Calculated properties

KAgTe (P-6m2) / vdW-DF3-opt2 / compression modulus: 27 GPa
Zr3Co4Zn (R-3m) / MACE-MPA-0 (machine-learned potential) / compression modulus: 143 GPa
ZrTa<sub>2</sub>Mo (P4/mmm) / HSE06 / compression modulus: 164 GPa
AlSbAs2 (Cm) / PET-OMAD-S (machine-learned potential) / compression modulus: 63 GPa
K3P (P63/mmc) / PET-OMAD-S (machine-learned potential) / compression modulus: 14 GPa
MoZn5 (Cmmm) / MACE-MPA-0 (machine-learned potential) / compression modulus: 127 GPa
MgSiO<sub>3</sub> (Ibam) / PBEsol / compression modulus: 124 GPa [experiment: MgSiO3 (perovskite, Pnma): bulk modulus 254 GPa (K' fixed at 4, high-pressure X-ray diffraction)]
ordered InSn<sub>0.5</sub>Ge<sub>0.5</sub>Te<sub>2</sub> (P2/m) / HSE06 / compression modulus: 47 GPa
ordered Hg<sub>0.25</sub>Zn<sub>0.75</sub>S<sub>0.75</sub>Te<sub>0.25</sub> (R3m) / PET-MAD-S 1.6+D3(BJ) (machine-learned potential) / compression modulus: 63 GPa
PtNi<sub>3</sub>S<sub>6</sub> (R3) / PBEsol / compression modulus: 138 GPa
ScGa2AlN4 (R-3m) / PBEsol / compression modulus: 232 GPa
ordered Cd<sub>0.2</sub>Zn<sub>0.8</sub>Te (P3m1) / PBEsol / compression modulus: 48 GPa
NiAuAgIn (I-4m2) / HSE06 / compression modulus: 123 GPa
TiVCo<sub>2</sub>Bi<sub>2</sub> (P-4m2) / PET-OMat-S (machine-learned potential) / compression modulus: 122 GPa
NbRu<sub>5</sub>Si<sub>4</sub> (P4/mmm) / PET-OMat-S (machine-learned potential) / compression modulus: 236 GPa
NiPtAs<sub>2</sub> (P-3m1) / PBEsol / compression modulus: 156 GPa
AgCu<sub>2</sub>Pt (I-4m2) / PBEsol / compression modulus: 179 GPa
AuAg<sub>4</sub>In (P3m1) / PBEsol / compression modulus: 109 GPa
Sr<sub>2</sub>PbSnO (P4/mmm) / LDA / compression modulus: 58 GPa
ordered Na<sub>0.5</sub>Li<sub>0.5</sub>VS<sub>2</sub> (P-3m1) / PET-OMAD-S (machine-learned potential) / compression modulus: 83 GPa
CoPt2Cu (Pmmm) / EAM (force field) / compression modulus: 215 GPa
WPt (P4/nmm) / HSE06 / compression modulus: 299 GPa
CaSiN<sub>2</sub> (I-42d) / PET-OMAD-S (machine-learned potential) / compression modulus: 138 GPa
Al<sub>3</sub>SbS<sub>4</sub>Se<sub>2</sub> (Cm) / SevenNet-0 (machine-learned potential) / compression modulus: 20 GPa
MgBePH (P3m1) / MACE-MPA-0 (machine-learned potential) / compression modulus: 61 GPa
Ba<sub>3</sub>Sr<sub>2</sub>SnS<sub>6</sub> (C2) / MACE-MPA-0 (machine-learned potential) / compression modulus: 38 GPa
LaSeF (P6<sub>3</sub>mc) / SevenNet-0 (machine-learned potential) / compression modulus: 61 GPa
Y<sub>2</sub>CuAu (Fm-3m) / r2SCAN / compression modulus: 86 GPa
MgCdZnO<sub>3</sub> (Imm2) / PBEsol / compression modulus: 122 GPa
NiPt3Al8 (Pm-3m) / MACE-MPA-0 (machine-learned potential) / compression modulus: 114 GPa
ordered Ge<sub>0.125</sub>Si<sub>0.875</sub>C (F-43m) / vdW-DF2 / compression modulus: 184 GPa
Sr2PdPtO6 (P312) / SevenNet-0 (machine-learned potential) / compression modulus: 85 GPa